First-principles data

hydroxylated hexagonal La2O3(0001), with 10.0 OH per nm², C atom (in C8H24N4Ta; bonded to 3 H and N; one of 8 alike) of the adsorbed product of the step O-H* + Ta(NMe2)5 → O-Ta(NMe2)4* + HNMe2, coverage 0.83 per nm²; r2SCAN ΔSCF on r2SCAN+rVV10 geometries (remark: not checked against measurements; one of several forms of this termination; the surface is metastable, as it has a lower form; the product may have lower forms; a little less sure, as it converged slowly); C 1s XPS binding-energy shift relative to C bonded to 3 H and N in gas-phase pentakis(dimethylamino)tantalum -1.33 eV; final-state (screening) part of the C 1s shift (relative to C bonded to 3 H and N in gaseous Ta(NMe2)5) -0.84 eV